{"compound": "the reaction PtF6* + Si* → PtF5* + SiF* on Si-terminated PtSi(011) (axes b < a < c)", "method": "rev-vdW-DF2", "remark": "this method missed its lab check; the surface itself rearranges; DFT didn't follow the whole path", "reaction barrier referenced to the separately adsorbed reactants [eV]": 0.74}
{"compound": "the gas-phase ion-pair formation e⁻ + CrBr2 → CrBr⁺ + Br⁻ + e⁻", "method": "r2SCAN-D4//ωB97X-D3(BJ)", "remark": "not checked against measurements; an electronic state is unsure", "0 K thermochemical threshold energy [eV]": 8.18}
{"compound": "Cl on O's site in amorphous In-Ga-Zn oxide (In:Ga:Zn = 2:2:1)", "system": "Fermi level at the conduction band minimum, against ½Cl2 and ½O2", "method": "r²SCAN", "remark": "a learned potential made the glass; not checked against measurements; some of its traps are shallow in r2SCAN, and may ionise in a larger cell", "formation energy spread (1σ) over sites at charge -1 [eV]": 0.66}
{"compound": "polar orthorhombic (Pca21) HfO2 with Ca on 3.12% of the cation sites and compensating vacancies on 1.56% of the O sites", "system": "(111) film at -1% biaxial strain, one quasi-random Hf31CaO63 cell, lowest unconstrained path found for polarization reversal in 32 formula units", "method": "GGA-PBEsol", "remark": "not checked against measurements", "polarization switching barrier [meV per formula unit]": 37.3}